Computed values

With harmonic transition-state theory on rev-vdW-DF2, we obtain for the reaction [CH3][N]1[SiH]2[N]([CH3])[C]12[CH3]* → [CH3][N]1[Si]2[N]([CH3])[C]12[CH3]* + H* on Ni(111) (remark: this method missed its lab check on barriers; it probably has a faster way to split) a log10 of the backward rate constant in s⁻¹ (300 °C, per site at unit coverages) of 10.1 and a log10 of the reaction probability per collision from the gas (300 °C) of 0.0.
With r2SCAN+rVV10, we obtain for the band of the symmetric Hf-O stretch of OH bonded to two Hf (mixed with the bend of OH bonded to two Hf; Hf-O stretch of OH bonded to two Hf; 2 modes per cell) at the reacting site after the step O-H* + HfBr4 → O-HfBr3* + HBr on hydroxyl-terminated monoclinic HfO$_{2}$($\bar{1}$11) with 2.3 terminal and 2.3 bridged OH per nm² (simulation cell of 1.3 nm²) (remark: the product may have lower forms; less sure, as it couples to atoms that were held) a share of the named motion in the band of 49 %.
With rev-vdW-DF2, we obtain for Ni(iPr-amd)2 adsorbed on Ni/Si-terminated NiSi(010) (axes b < a < c) (iPr-amd: N,N'-diisopropylacetamidinate) (remark: the surface itself rearranges) a shortest bond from adsorbate Ni to surface Si of 2.22 Å, a shortest bond from adsorbate N to surface Si of 1.78 Å, a longest C-C bond length within the adsorbate of 1.54 Å, a Ni-N bond length within the adsorbate of 1.91 Å and a longest C-N bond length within the adsorbate of 1.51 Å.
Calculations on HCl-induced splitting of Al(OH)$_{2}$(H$_{2}$O)-AsH$_{2}$ (AlAs model cluster) at its Al–As bond under aqueous conditions (3 extra explicit H2O, [etchant] = 1 M (pre-associated), not the lowest path found, metal first coordinates the incoming group) with LC-ωPBE-D3(BJ)/SMD//B3LYP-D4 (remark: this method missed its lab check; the metal has fewer neighbors than in many solids, so may react far more easily than its film; the metal may hold too few waters; ωB97M-V's barriers on metals are below measured ones) yield a Gibbs energy barrier at 25 °C (largest rise from the reactants or any minimum reached first) of 44.8 kJ/mol.
With r2SCAN on r2SCAN+rVV10 geometries, we obtain for a free-standing (-111) film of 6 cation layers cut from monoclinic (P21/c) ZrO2 (bare, doped with 2 Sc for Zr and 1 O vacancy per 44 Å² cell, dopants in the second cation layer) (remark: the same calculation in r2SCAN+rVV10 missed its lab check; includes a move of the O vacancy to the surface) a segregation energy from the film's middle (negative if favorable) of -0.296 eV per Sc.
With HSE06-D3(BJ)//r2SCAN+rVV10, we obtain for the reaction B(CH3)3(g) → B(CH3)2* + CH3* (dissociative adsorption) at two bonded surface atoms (bare Ge and bare Ge) on otherwise H-terminated Ge(110) (surface supercell of 1.36 nm²) (remark: not checked against measurements) an adsorption energy before reaction (negative if bound) of -0.46 eV and a reaction energy (from the separated reactants to the product) of -1.29 eV.
Calculations on an ordered monolayer of the thiol C4H10S (R-SH → RS* + ½ H2, R = butyl) on pristine (0001) facet of Ti (molecular coverage 4.49 nm⁻², 1 per periodic cell) with BEEF-vdW on rev-vdW-DF2 geometries (remark: not checked against measurements; r2SCAN+rVV10's magnetism here may be an artefact) yield a work function of the uncoated surface of 4.53 eV.
With DFT (r2SCAN), we obtain for a single silicon vacancy near the boundary between SiO$_{2}$ and (001) Si$_{0.5}$Ge$_{0.5}$ epitaxially strained to Si (4.9 Å into Si$_{0.5}$Ge$_{0.5}$ from interface 1, local environment 2 Ge + 2 Si) (remark: one site in one model; a nearby site is lower; a lower state of another sort isn't counted; a broken-symmetry spin state; the same calculation in HSE06 missed its lab check) an effective correlation energy U (charge 0) of 0.41 eV and an effective correlation energy U (charge -1) of 0.35 eV.
With RPBE//rev-vdW-DF2, we obtain for N(CH$_{3}$)$_{2}$* dissociation to CH$_{3}$NCH$_{2}$* and H* on the Co/Si-terminated CoSi(100) surface with 12.8 preadsorbed Si atoms per nm² (A = 1.17 nm²) (remark: not checked against measurements; the surface itself rearranges) a reaction energy (each species adsorbed separately) of 0.12 eV.
With r2SCAN+rVV10, we obtain for an S atom (bonded to H and C, and to Ti of the surface) of intact adsorbed HexSH on hydroxylated anatase TiO$_{2}$(001) at a terminal OH coverage of 4.7 nm⁻² (0.78 nm⁻² coverage) (remark: the real surface's full reconstruction is left out) a bond length S-H of 1.34 Å, a bond length S-C of 1.83 Å, a bond length S-Ti (to the surface) of 2.74 Å and a height above the adsorbate-free surface's top heavy atom of 1.0 Å.
Calculations on In$_{2}$SeTe (GaSe structure) bilayer, layers ordered Se-In-In-Te then Te-In-In-Se going up, under AbbA BccB → AbbA CaaC sliding (stacking listed bottom to top, anions in uppercase) with optB86b-vdW (remark: not checked against measurements) yield a lattice constant (fixed at the lone layer's) of 4.169 Å, a change in the electrostatic potential step (vacuum above minus below) of 75.2 mV, a switchable 2D polarization (half the magnitude of the change in the vertical dipole per area) of 0.333 pC/m, a 2D elastic constant C11 of one layer of 47.5 N/m and a 2D elastic constant C12 of one layer of 12.4 N/m.
Calculations on a Zn atom (bonded to 4 O at 1.93 to 2.08 Å) in a-In-Zn-O (cation ratio In:Zn = 1:1) (quenched, defect-free, sample ID 5) with HSE06 on r2SCAN geometries (remark: such values missed their lab check; a learned potential made the glass) yield a quadrupole coupling C_Q of ⁶⁷Zn of -17.9 MHz.
Calculations on an O atom (bonded to 2 In and 2 Zn at 1.97 to 2.28 Å) in a-In-Zn-O (cation ratio In:Zn = 5:1) (quenched, defect-free, sample ID 4) with DFT (r2SCAN) (remark: such values missed their lab check; a learned potential made the glass; the sign means little, as η is near 1) yield a quadrupole coupling C_Q of ¹⁷O of -3.09 MHz and a field-gradient asymmetry η of 0.91.
With r2SCAN+rVV10, we obtain for aniline adsorbed on clean IrO$_{2}$(110) (0.83 intact molecules per nm²) (remark: the thin slab distorts) a net Bader charge on the adsorbate of 0.46 e and a work function change on adsorption of -1.31 eV.
With r2SCAN+rVV10//rev-vdW-DF2, we obtain for Al(CH3CH(CH2)CH3)I2 adsorbed on Al/Cu-terminated θ-CuAl2(101) (remark: the same calculation in rev-vdW-DF2 missed its lab check on binding energies; some starts fell apart, so it may be short-lived) a harmonic free energy of adsorption at 10 Pa (200 °C) of -0.77 eV, a harmonic free energy of adsorption at 10 Pa (300 °C) of -0.49 eV and a harmonic free energy of adsorption at 10 Pa (400 °C) of -0.21 eV.
With HSE06-D3(BJ) on r2SCAN+rVV10 geometries, we obtain for one S atom on free-standing graphene with a trivacancy (remark: barely checked against measurements) a binding energy (at its deepest site, against the free atom, positive if bound) of 6.21 eV and an energy relative to an adatom on the pristine sheet (at its deepest site) of -5.68 eV.